Simulation summary

* Zr3As (space group Cmcm, orthorhombic), (010) slab: r2SCAN meta-GGA γ_surf 1.81 J/m2